Relaxed structures from a DFT study of the ligand transfer F* + SOCl2 → Cl* + SOFCl, which hands Cl to a top Al atom (originally bonded to 4 F and 2 O) on amorphous AlOF

They can include metastable forms and reference structures, such as a clean host or a free molecule. Learned potentials proposed many of the starting structures, and made any amorphous part.

A slab (Al36Cl2F36O37S), relaxed in r2SCAN+rVV10 with the first 50 atoms held:
112
Lattice="11.8 0 0 0 11.8 0 0 0 25" pbc="T T F"
F 10.697 7.894 6
F 9.956 0.698 6.312
F 0.081 10.541 6.388
F 7.578 2.884 6.626
F 10.168 3.12 6.922
Al 11.182 9.065 7.038
F 0.736 4.896 7.112
F 4.406 11.67 7.09
F 0.494 1.266 7.216
F 5.581 4.692 7.21
Al 8.903 1.732 7.39
Al 10.992 11.716 7.613
F 3.149 5.864 7.743
O 7.801 0.434 7.751
O 10.007 10.14 7.834
Al 11.315 3.894 7.93
F 7.989 8.231 7.868
F 2.638 10.022 7.952
Al 6.657 3.512 8.078
O 0.449 8.503 8.326
O 5.63 2.116 8.474
Al 1.987 4.706 8.517
Al 3.735 11.307 8.586
O 10.121 1.186 8.706
Al 4.669 5.369 8.722
Al 6.506 0.613 8.793
F 8.25 3.054 8.789
O 0.904 3.211 8.783
F 10.396 4.955 8.819
Al 1.187 1.349 8.881
O 0.516 11.398 8.9
O 2.969 1.115 9.017
O 3.532 3.892 8.958
O 5.281 7.063 9.12
Al 8.951 9.459 9.069
Al 6.886 7.761 9.151
Al 1.305 9.852 9.228
F 1.041 6.029 9.378
O 5.343 11.234 9.398
Al 4.187 2.355 9.492
O 6.14 4.533 9.494
Al 11.675 7.544 9.806
O 9.956 8.141 9.762
O 7.263 9.385 9.835
O 7.86 6.577 10.014
F 2.766 10.49 10.148
Al 9.255 0.782 10.188
F 3.42 5.972 10.242
F 9.342 10.8 10.253
O 7.462 0.971 10.381
F 0.76 1.459 10.578
O 0.724 8.904 10.716
Al 5.917 10.282 10.81
Al 6.994 5.258 10.901
Al 4.432 7.227 10.884
O 4.861 8.913 10.979
O 4.985 2.055 11.061
O 10.997 6.371 11.149
Al 9.279 7.046 11.052
Al 6.724 2.13 11.529
F 2.424 3.48 11.496
O 10.012 1.208 11.658
O 7.489 3.701 11.748
O 5.573 6.072 11.681
F 0 3.482 11.754
F 2.732 1.14 12.006
O 4.712 11.147 12.001
Al 1.184 2.129 12.115
Al 11.629 5.162 12.238
O 3.211 7.777 12.216
O 8.235 5.963 12.3
Al 3.73 9.597 12.269
O 9.198 8.2 12.424
Al 0.603 9.386 12.399
F 6.896 9.852 12.387
Al 4.501 1.057 12.558
O 1.411 5.417 12.945
O 2.106 10.221 12.856
Al 10.56 0.334 13.03
O 10.968 10.274 12.979
O 0.542 0.779 13.088
O 6.332 1.274 13.062
Al 2.829 4.159 13.107
F 10.264 4.712 13.214
F 0.685 7.878 13.243
F 4.098 2.909 13.333
Al 8.309 4.454 13.291
Al 9.271 9.733 13.308
Al 5.422 5.999 13.422
Al 2.359 6.867 13.473
O 8.839 11.446 13.509
F 1.649 2.968 13.715
O 3.76 5.544 13.684
Al 8.175 7.27 13.653
F 6.515 4.752 13.95
O 6.35 7.424 13.885
F 4.655 9.329 13.855
Al 1.869 11.667 13.864
Al 6.423 9.222 14.026
F 3.525 0.483 14.102
Al 7.416 0.461 14.182
F 8.534 3.049 14.173
O 8.171 8.93 14.485
O 10.459 1.284 14.731
F 8.646 5.944 14.686
F 6.408 10.865 14.711
F 2.465 7.462 15.023
F 1.33 11.279 15.378
F 7.721 1.066 15.702
S 10.251 1.579 16.147
Cl 0.285 2.281 16.801
Cl 10.235 11.564 17.091

A slab (Al36Cl2F36O37S), relaxed in r2SCAN+rVV10 with the first 50 atoms held:
112
Lattice="11.8 0 0 0 11.8 0 0 0 25" pbc="T T F"
F 10.697 7.894 6
F 9.956 0.698 6.312
F 0.081 10.541 6.388
F 7.578 2.884 6.626
F 10.168 3.12 6.922
Al 11.182 9.065 7.038
F 0.736 4.896 7.112
F 4.406 11.67 7.09
F 0.494 1.266 7.216
F 5.581 4.692 7.21
Al 8.903 1.732 7.39
Al 10.992 11.716 7.613
F 3.149 5.864 7.743
O 7.801 0.434 7.751
O 10.007 10.14 7.834
Al 11.315 3.894 7.93
F 7.989 8.231 7.868
F 2.638 10.022 7.952
Al 6.657 3.512 8.078
O 0.449 8.503 8.326
O 5.63 2.116 8.474
Al 1.987 4.706 8.517
Al 3.735 11.307 8.586
O 10.121 1.186 8.706
Al 4.669 5.369 8.722
Al 6.506 0.613 8.793
F 8.25 3.054 8.789
O 0.904 3.211 8.783
F 10.396 4.955 8.819
Al 1.187 1.349 8.881
O 0.516 11.398 8.9
O 2.969 1.115 9.017
O 3.532 3.892 8.958
O 5.281 7.063 9.12
Al 8.951 9.459 9.069
Al 6.886 7.761 9.151
Al 1.305 9.852 9.228
F 1.041 6.029 9.378
O 5.343 11.234 9.398
Al 4.187 2.355 9.492
O 6.14 4.533 9.494
Al 11.675 7.544 9.806
O 9.956 8.141 9.762
O 7.263 9.385 9.835
O 7.86 6.577 10.014
F 2.766 10.49 10.148
Al 9.255 0.782 10.188
F 3.42 5.972 10.242
F 9.342 10.8 10.253
O 7.462 0.971 10.381
F 0.78 1.454 10.584
O 0.722 8.906 10.717
Al 5.919 10.28 10.81
Al 6.993 5.259 10.898
Al 4.434 7.226 10.885
O 4.859 8.912 10.973
O 4.973 2.049 11.068
O 10.999 6.376 11.149
Al 9.278 7.047 11.053
Al 6.722 2.127 11.53
F 2.423 3.457 11.51
O 10.025 1.209 11.653
F 11.798 3.497 11.739
O 7.481 3.701 11.727
O 5.575 6.072 11.684
O 4.712 11.143 11.998
F 2.711 1.114 12.079
Al 1.166 2.148 12.115
Al 11.632 5.175 12.24
O 3.21 7.779 12.215
O 8.244 5.953 12.301
Al 3.733 9.594 12.268
O 9.197 8.198 12.423
Al 0.595 9.392 12.4
F 6.897 9.836 12.381
Al 4.527 1.047 12.575
O 2.104 10.229 12.85
O 1.419 5.42 12.941
Al 10.539 0.335 13.043
O 10.961 10.279 12.976
O 0.521 0.814 13.106
O 6.335 1.277 13.063
Al 2.834 4.162 13.116
F 10.277 4.713 13.219
F 0.687 7.883 13.243
F 4.09 2.911 13.348
Al 8.313 4.425 13.27
Al 9.254 9.742 13.298
Al 5.436 5.992 13.427
Al 2.366 6.869 13.474
O 8.821 11.457 13.496
F 1.633 2.986 13.731
O 3.767 5.547 13.687
Al 8.183 7.262 13.658
Al 1.91 11.713 13.802
F 6.528 4.734 13.945
O 6.358 7.418 13.892
F 4.658 9.322 13.85
F 8.56 2.959 14.048
Al 6.43 9.225 14.03
F 3.579 0.468 14.121
Al 7.431 0.504 14.221
O 8.177 8.926 14.484
F 8.652 5.927 14.688
F 6.419 10.868 14.697
O 10.433 1.063 14.873
F 2.46 7.461 15.026
F 1.361 11.394 15.347
F 7.628 1.11 15.741
S 11.354 1.603 15.89
Cl 10.566 3.416 16.406
Cl 10.918 0.544 17.57

A slab (Al36Cl2F36O37S), relaxed in r2SCAN+rVV10 with the first 50 atoms held:
112
Lattice="11.8 0 0 0 11.8 0 0 0 25" pbc="T T F"
F 10.697 7.894 6
F 9.956 0.698 6.312
F 0.081 10.541 6.388
F 7.578 2.884 6.626
F 10.168 3.12 6.922
Al 11.182 9.065 7.038
F 0.736 4.896 7.112
F 4.406 11.67 7.09
F 0.494 1.266 7.216
F 5.581 4.692 7.21
Al 8.903 1.732 7.39
Al 10.992 11.716 7.613
F 3.149 5.864 7.743
O 7.801 0.434 7.751
O 10.007 10.14 7.834
Al 11.315 3.894 7.93
F 7.989 8.231 7.868
F 2.638 10.022 7.952
Al 6.657 3.512 8.078
O 0.449 8.503 8.326
O 5.63 2.116 8.474
Al 1.987 4.706 8.517
Al 3.735 11.307 8.586
O 10.121 1.186 8.706
Al 4.669 5.369 8.722
Al 6.506 0.613 8.793
F 8.25 3.054 8.789
O 0.904 3.211 8.783
F 10.396 4.955 8.819
Al 1.187 1.349 8.881
O 0.516 11.398 8.9
O 2.969 1.115 9.017
O 3.532 3.892 8.958
O 5.281 7.063 9.12
Al 8.951 9.459 9.069
Al 6.886 7.761 9.151
Al 1.305 9.852 9.228
F 1.041 6.029 9.378
O 5.343 11.234 9.398
Al 4.187 2.355 9.492
O 6.14 4.533 9.494
Al 11.675 7.544 9.806
O 9.956 8.141 9.762
O 7.263 9.385 9.835
O 7.86 6.577 10.014
F 2.766 10.49 10.148
Al 9.255 0.782 10.188
F 3.42 5.972 10.242
F 9.342 10.8 10.253
O 7.462 0.971 10.381
F 0.751 1.452 10.582
O 0.717 8.906 10.715
Al 5.917 10.282 10.811
Al 6.993 5.258 10.898
Al 4.432 7.227 10.884
O 4.86 8.913 10.972
O 4.98 2.055 11.06
O 10.997 6.375 11.141
Al 9.278 7.052 11.053
Al 6.72 2.124 11.531
F 2.419 3.475 11.487
O 10.008 1.198 11.672
O 7.485 3.699 11.747
O 5.574 6.069 11.681
F 11.794 3.482 11.757
F 2.719 1.136 12.008
O 4.706 11.145 11.998
Al 1.181 2.127 12.114
Al 11.639 5.171 12.224
O 3.205 7.778 12.204
O 8.237 5.964 12.297
Al 3.721 9.598 12.254
O 9.202 8.202 12.429
Al 0.587 9.39 12.396
F 6.894 9.845 12.387
Al 4.498 1.054 12.559
O 2.095 10.23 12.822
O 1.42 5.424 12.928
O 10.957 10.284 12.982
Al 10.537 0.339 13.069
O 0.527 0.809 13.135
O 6.324 1.266 13.055
Al 2.833 4.165 13.092
F 10.284 4.743 13.216
F 0.682 7.882 13.24
F 4.091 2.908 13.327
Al 8.306 4.457 13.28
Al 9.259 9.74 13.318
Al 5.428 5.988 13.422
Al 2.361 6.873 13.467
O 8.823 11.454 13.539
F 1.642 2.989 13.706
O 3.764 5.544 13.678
Al 8.178 7.269 13.656
F 4.645 9.313 13.838
F 6.523 4.733 13.947
O 6.352 7.411 13.888
Al 1.861 11.649 13.864
Al 6.413 9.211 14.025
F 3.509 0.483 14.103
F 8.617 3.034 14.119
Al 7.387 0.461 14.212
O 8.163 8.923 14.486
F 8.641 5.926 14.681
F 6.389 10.844 14.709
O 10.439 1.128 14.92
F 2.465 7.457 15.019
F 1.346 11.14 15.347
S 10.836 2.429 15.496
F 7.536 1.137 15.705
Cl 0.748 2.069 16.576
Cl 9.602 2.767 17.058
